First-principles data

| Compound | Space group | System | Functional | Remark | Result |
|---|---|---|---|---|---|
| theta-Al2O3 | - | nearest-neighbor V_O–Mg_Al pair, in its lowest form at each charge | HSE06 hybrid DFT | its two charges lie on unlike sites or axes; not checked against measurements | transition level above the valence band top at a hydrostatic volume change of -1.5% (+1/-1) 3.745 eV; transition level above the valence band top at a hydrostatic volume change of +1.5% (+1/-1) 3.794 eV; transition level above the valence band top at -2% biaxial strain in the (001) plane (+1/-1) 3.799 eV; transition level above the valence band top at +2% biaxial strain in the (001) plane (+1/-1) 3.767 eV; transition level above the valence band top at -1% strain under uniaxial stress along [100] (+1/-1) 3.784 eV; transition level above the valence band top at +1% strain under uniaxial stress along [100] (+1/-1) 3.756 eV |
| 4H-SiC | P6_3mc | nearest-neighbor C_i–Ga_Si pair, in its lowest form at each charge | HSE06 hybrid DFT | not checked against measurements | transition level above the valence band top at a hydrostatic volume change of -1.5% (0/-1) 2.021 eV; transition level above the valence band top at a hydrostatic volume change of +1.5% (0/-1) 2.013 eV; transition level above the valence band top at -2% biaxial strain in the (001) plane (0/-1) 1.858 eV; transition level above the valence band top at +2% biaxial strain in the (001) plane (0/-1) 1.963 eV; transition level above the valence band top at -1% strain under uniaxial stress along [100] in the most favourable orientation (0/-1) 1.949 eV; transition level above the valence band top at +1% strain under uniaxial stress along [100] in the most favourable orientation (0/-1) 2.016 eV |
| aluminum nitride AlN | - | nearest-neighbor Mg_Al–Ca_Al pair, in its lowest form at each charge | HSE06 hybrid DFT | the spin is unsure; its two charges lie on unlike sites or axes; not checked against measurements | transition level above the valence band top at a hydrostatic volume change of -1.5% (0/-1) 0.917 eV; transition level above the valence band top at a hydrostatic volume change of +1.5% (0/-1) 0.919 eV; transition level above the valence band top at -2% biaxial strain in the (001) plane (0/-1) 1.172 eV; transition level above the valence band top at +2% biaxial strain in the (001) plane (0/-1) 0.694 eV; transition level above the valence band top at -1% strain under uniaxial stress along [100] in the most favourable orientation (0/-1) 0.967 eV; transition level above the valence band top at +1% strain under uniaxial stress along [100] in the most favourable orientation (0/-1) 0.877 eV |
| gallium phosphide GaP | - | nearest-neighbor H_i–Zn_Ga pair, in its lowest form at each charge | HSE06 hybrid DFT | the pair may not be bound; not checked against measurements | transition level above the valence band top at a hydrostatic volume change of -1.5% (0/-2) 1.952 eV; transition level above the valence band top at a hydrostatic volume change of +1.5% (0/-2) 2.002 eV; transition level above the valence band top at +2% biaxial strain in the (001) plane in the most favourable orientation (0/-2) 1.882 eV; transition level above the valence band top at -1% strain under uniaxial stress along [110] in the most favourable orientation (0/-2) 1.908 eV; transition level above the valence band top at +1% strain under uniaxial stress along [110] in the most favourable orientation (0/-2) 1.957 eV |
| beta-Si3N4 | P6_3/m | nearest-neighbor H_i–Ti_Si pair, in its lowest form at each charge | HSE06 hybrid DFT | the supercell may bias an open shell's anisotropy; not checked against measurements | transition level above the valence band top at a hydrostatic volume change of -1.5% (0/-1) 2.978 eV; transition level above the valence band top at a hydrostatic volume change of +1.5% (0/-1) 3.014 eV; transition level above the valence band top at -2% biaxial strain in the (001) plane (0/-1) 2.953 eV; transition level above the valence band top at +2% biaxial strain in the (001) plane (0/-1) 3.095 eV; transition level above the valence band top at -1% strain under uniaxial stress along [100] in the most favourable orientation (0/-1) 3.022 eV; transition level above the valence band top at +1% strain under uniaxial stress along [100] in the most favourable orientation (0/-1) 3.023 eV |
| hafnium oxide HfO2 | Pca2_1 | nearest-neighbor Si_Hf–Sc_Hf pair, in its lowest form at each charge | HSE06 hybrid DFT | the pair may not be bound; the supercell may bias an open shell's anisotropy; not checked against measurements | transition level above the valence band top at a hydrostatic volume change of -1.5% (-2/-3) 5.386 eV; transition level above the valence band top at a hydrostatic volume change of +1.5% (-2/-3) 5.156 eV; transition level above the valence band top at -2% biaxial strain in the (001) plane (-2/-3) 5.552 eV; transition level above the valence band top at +2% biaxial strain in the (001) plane (-2/-3) 4.967 eV; transition level above the valence band top at -1% strain under uniaxial stress along [100] (-2/-3) 5.290 eV; transition level above the valence band top at +1% strain under uniaxial stress along [100] (-2/-3) 5.229 eV |
| gallium nitride GaN | - | nearest-neighbor V_N–S_N pair, in its lowest form at each charge | HSE06 hybrid DFT | its two charges lie on unlike sites or axes; not checked against measurements | transition level above the valence band top at a hydrostatic volume change of -1.5% (+1/0) 2.569 eV; transition level above the valence band top at a hydrostatic volume change of +1.5% (+1/0) 2.565 eV; transition level above the valence band top at -2% biaxial strain in the (001) plane (+1/0) 2.374 eV; transition level above the valence band top at +2% biaxial strain in the (001) plane (+1/0) 2.569 eV; transition level above the valence band top at -1% strain under uniaxial stress along [100] in the most favourable orientation (+1/0) 2.457 eV; transition level above the valence band top at +1% strain under uniaxial stress along [100] in the most favourable orientation (+1/0) 2.555 eV |
| α-quartz SiO2 | P3_221 | nearest-neighbor N_O–Ga_Si pair, in its lowest form at each charge | HSE06 hybrid DFT | the supercell may bias an open shell's anisotropy; not checked against measurements | transition level above the valence band top at a hydrostatic volume change of -1.5% (0/-1) 2.956 eV; transition level above the valence band top at a hydrostatic volume change of +1.5% (0/-1) 2.970 eV; transition level above the valence band top at -2% biaxial strain in the (001) plane (0/-1) 2.950 eV; transition level above the valence band top at +2% biaxial strain in the (001) plane (0/-1) 2.967 eV; transition level above the valence band top at -1% strain under uniaxial stress along [100] in the most favourable orientation (0/-1) 2.974 eV; transition level above the valence band top at +1% strain under uniaxial stress along [100] in the most favourable orientation (0/-1) 2.967 eV |
| ordered Hf0.5Zr0.5O2 | Pc | nearest-neighbor Y_Zr–Sc_Hf pair, an ordered alloy, in its lowest form at each charge | HSE06 hybrid DFT | the pair may not be bound; not checked against measurements | transition level above the valence band top at a hydrostatic volume change of -1.5% (0/-2) 1.042 eV; transition level above the valence band top at a hydrostatic volume change of +1.5% (0/-2) 1.100 eV; transition level above the valence band top at -2% biaxial strain in the (001) plane (0/-2) 1.055 eV; transition level above the valence band top at +2% biaxial strain in the (001) plane (0/-2) 1.093 eV; transition level above the valence band top at -1% strain under uniaxial stress along [100] (0/-2) 1.062 eV; transition level above the valence band top at +1% strain under uniaxial stress along [100] (0/-2) 1.077 eV |
| cubic diamond (C) | - | nearest-neighbor C_i–As_C pair, in its lowest form at each charge | HSE06 hybrid DFT | the spin is unsure | transition level above the valence band top at a hydrostatic volume change of -1.5% (+1/0) 1.303 eV; transition level above the valence band top at a hydrostatic volume change of +1.5% (+1/0) 1.334 eV; transition level above the valence band top at -2% biaxial strain in the (001) plane in the most favourable orientation (+1/0) 1.049 eV; transition level above the valence band top at +2% biaxial strain in the (001) plane in the most favourable orientation (+1/0) 1.126 eV; transition level above the valence band top at -1% strain under uniaxial stress along [110] in the most favourable orientation (+1/0) 1.204 eV; transition level above the valence band top at +1% strain under uniaxial stress along [110] in the most favourable orientation (+1/0) 1.236 eV |
| cubic Y2O3 | Ia-3 | nearest-neighbor N_O–Ge_Y pair, in its lowest form at each charge | HSE06 hybrid DFT | the supercell may bias an open shell's anisotropy; not checked against measurements | transition level above the valence band top at a hydrostatic volume change of -1.5% (+1/0) 2.082 eV; transition level above the valence band top at a hydrostatic volume change of +1.5% (+1/0) 2.114 eV; transition level above the valence band top at -2% biaxial strain in the (001) plane in the most favourable orientation (+1/0) 2.093 eV; transition level above the valence band top at +2% biaxial strain in the (001) plane in the most favourable orientation (+1/0) 2.043 eV; transition level above the valence band top at -1% strain under uniaxial stress along [110] in the most favourable orientation (+1/0) 2.109 eV; transition level above the valence band top at +1% strain under uniaxial stress along [110] in the most favourable orientation (+1/0) 2.081 eV |